Task: estimate the a constant relaxation time in r²SCAN result for orthorhombic FeB₂ [Pnma, #62] (temperature: 900, doping: 20).
Answer: Seebeck coefficient at 900 K and an electron concentration of 10²⁰ cm⁻³ in the constant relaxation time approximation -428 μV K⁻¹ and thermopower at 900 K for hole doping of 10²⁰ cm⁻³ within the constant scattering time approximation 375 μV K⁻¹